Simulation summary

- intermetallic Ni3RhGa4 [R3, no. 146]: r²SCAN calculated density 9.07 g/cm^3, decomposition energy ΔE_d (compound minus competing phases) 37 meV per atom, cohesive energy (E_coh) 4.29 eV per atom, Fermi-level density of states 0.57 per eV per atom
- intermetallic TaPd6Ag [P4/mmm, no. 123]: r²SCAN calculated density 12.51 g/cm^3, decomposition energy ΔE_d (compound minus competing phases) 31 meV per atom, cohesive energy (E_coh) 4.73 eV per atom, Fermi-level density of states 0.65 per eV per atom
- pyrochlore Y2Hf2O7 [Fd-3m, no. 227]: r²SCAN calculated density 7.51 g/cm^3, decomposition energy ΔE_d (compound minus competing phases) 34 meV per atom, cohesive energy (E_coh) 7.55 eV per atom
- KLaCr2O8 (potassium lanthanum chromium oxide) [P2_1/c, no. 14]: r2SCAN+U calculated density 3.79 g/cm^3, decomposition energy ΔE_d (compound minus competing phases) -48 meV per atom
- CsTi2OTe2 [P4/mmm]: r2SCAN+rVV10 calculated density 5.50 g/cm^3, decomposition energy ΔE_d (compound minus competing phases) -38 meV per atom, cohesive energy (E_coh) 4.80 eV per atom, Fermi-level density of states 0.30 per eV per atom
- SnSb2Te4 [R-3m]: r2SCAN+rVV10 calculated density 6.32 g/cm^3, decomposition energy ΔE_d (compound minus competing phases) 0 meV per atom, cohesive energy (E_coh) 2.87 eV per atom; vs experiment: density = 6.493 g/cm³ (trigonal, calculated from lattice parameters)
- hexagonal BiPO4 [P3121]: r2SCAN+rVV10 calculated density 5.59 g/cm^3, decomposition energy ΔE_d (compound minus competing phases) 35 meV per atom, cohesive energy (E_coh) 5.03 eV per atom; vs experiment: density = 5.534 g/cm³ (ximengite, X-ray)
- Rb2CaF4 (rubidium calcium fluoride) [I4/mmm, no. 139]: r²SCAN calculated density 3.48 g/cm^3, decomposition energy ΔE_d (compound minus competing phases) 6 meV per atom, cohesive energy (E_coh) 4.49 eV per atom
- K8Pb3SnCl16 (potassium lead tin chloride) [C2/m, no. 12]: r2SCAN+rVV10 calculated density 3.16 g/cm^3, decomposition energy ΔE_d (compound minus competing phases) 15 meV per atom, cohesive energy (E_coh) 3.38 eV per atom
- Ir3B2 (iridium boride) [Fdd2, no. 43]: PBEsol calculated density 16.94 g/cm^3, decomposition energy ΔE_d (compound minus competing phases) 50 meV per atom, Fermi-level density of states 0.61 per eV per atom
- SrSn3Se4 (strontium tin selenide) [Pm, no. 6]: r2SCAN+rVV10 calculated density 5.69 g/cm^3, decomposition energy ΔE_d (compound minus competing phases) 31 meV per atom, cohesive energy (E_coh) 3.82 eV per atom
- SbTe [P-3m1, no. 164]: r2SCAN+rVV10 calculated density 6.39 g/cm^3, decomposition energy ΔE_d (compound minus competing phases) 5 meV per atom, cohesive energy (E_coh) 2.76 eV per atom, Fermi-level density of states 0.02 per eV per atom
- intermetallic VAu4 [I4/m, no. 87]: r²SCAN calculated density 16.38 g/cm^3, decomposition energy ΔE_d (compound minus competing phases) 17 meV per atom, cohesive energy (E_coh) 3.76 eV per atom
- intermetallic TiIr2 [Cmmm, no. 65]: r²SCAN calculated density 16.49 g/cm^3, decomposition energy ΔE_d (compound minus competing phases) 1 meV per atom, cohesive energy (E_coh) 7.16 eV per atom, Fermi-level density of states 0.56 per eV per atom
- intermetallic Co3Ga2Al2 [R-3m, no. 166]: r²SCAN calculated density 6.81 g/cm^3, decomposition energy ΔE_d (compound minus competing phases) 92 meV per atom, cohesive energy (E_coh) 4.17 eV per atom, Fermi-level density of states 0.46 per eV per atom
- Fe2P-type Pt2Ge: r2SCAN+rVV10 calculated density 16.76 g/cm^3, decomposition energy ΔE_d (compound minus competing phases) 48 meV per atom, cohesive energy (E_coh) 5.80 eV per atom, Fermi-level density of states 0.19 per eV per atom
- Pd3Pb2P [Cmc21]: r²SCAN calculated density 10.90 g/cm^3, decomposition energy ΔE_d (compound minus competing phases) -10 meV per atom, cohesive energy (E_coh) 3.93 eV per atom, Fermi-level density of states 0.30 per eV per atom
- Co5O8 [F-43m]: r²SCAN calculated density 5.57 g/cm^3, decomposition energy ΔE_d (compound minus competing phases) 55 meV per atom, cohesive energy (E_coh) 4.75 eV per atom, Fermi-level density of states 0.74 per eV per atom
- Ti7VO16 (titanium vanadium oxide) [Immm, no. 71]: r2SCANh calculated density 4.34 g/cm^3, decomposition energy ΔE_d (compound minus competing phases) 19 meV per atom
- Sr3(BO3)As [P6_3/mmc, no. 194]: r²SCAN calculated density 4.19 g/cm^3, decomposition energy ΔE_d (compound minus competing phases) -52 meV per atom, cohesive energy (E_coh) 5.47 eV per atom
- CuNbS2 (copper niobium sulfide) [P6_3/mmc, no. 194]: r²SCAN calculated density 5.10 g/cm^3, decomposition energy ΔE_d (compound minus competing phases) 86 meV per atom, cohesive energy (E_coh) 4.98 eV per atom
- Hf5O2N5 [C2/m, no. 12]: r²SCAN calculated density 11.88 g/cm^3, decomposition energy ΔE_d (compound minus competing phases) 56 meV per atom, cohesive energy (E_coh) 7.49 eV per atom, Fermi-level density of states 0.08 per eV per atom
- intermetallic Sc4Mg3 [I4/mmm, no. 139]: r2SCAN+rVV10 calculated density 2.56 g/cm^3, decomposition energy ΔE_d (compound minus competing phases) 9 meV per atom, cohesive energy (E_coh) 3.21 eV per atom, Fermi-level density of states 0.93 per eV per atom
- SbAsSe3 [Pnma, no. 62]: r2SCAN+D4 calculated density 5.37 g/cm^3, decomposition energy ΔE_d (compound minus competing phases) 21 meV per atom
- Y7ScO12 (yttrium scandium oxide) [C2/c, no. 15]: r²SCAN calculated density 4.91 g/cm^3, decomposition energy ΔE_d (compound minus competing phases) 14 meV per atom, cohesive energy (E_coh) 7.21 eV per atom
- intermetallic Li2FePd3 [Cmmm, no. 65]: r²SCAN calculated density 8.08 g/cm^3, decomposition energy ΔE_d (compound minus competing phases) -1 meV per atom, cohesive energy (E_coh) 3.69 eV per atom, Fermi-level density of states 0.30 per eV per atom
- Sr2InOsO6 [P21/c]: r²SCAN calculated density 7.29 g/cm^3, decomposition energy ΔE_d (compound minus competing phases) -34 meV per atom, cohesive energy (E_coh) 5.35 eV per atom
- RbK3(TeO3)2 [P-3, no. 147]: r2SCAN+rVV10 calculated density 3.83 g/cm^3, cohesive energy (E_coh) 3.80 eV per atom
- La2SI2 [R-3m, no. 166]: r2SCAN+rVV10 calculated density 5.50 g/cm^3, decomposition energy ΔE_d (compound minus competing phases) -39 meV per atom, cohesive energy (E_coh) 4.91 eV per atom, Fermi-level density of states 0.28 per eV per atom
- CaPb7Al16Te32 (calcium lead aluminum telluride) [I422, no. 97]: HSEsol calculated density 5.75 g/cm^3, decomposition energy ΔE_d (compound minus competing phases) 6 meV per atom
- CuCd2InS4 (copper cadmium indium sulfide) [I-42m, no. 121]: r2SCAN+rVV10 calculated density 4.82 g/cm^3, decomposition energy ΔE_d (compound minus competing phases) 10 meV per atom, cohesive energy (E_coh) 3.42 eV per atom
- ScBC [Cmcm, no. 63]: r2SCAN+rVV10 calculated density 3.50 g/cm^3, decomposition energy ΔE_d (compound minus competing phases) 81 meV per atom, cohesive energy (E_coh) 6.72 eV per atom, Fermi-level density of states 0.17 per eV per atom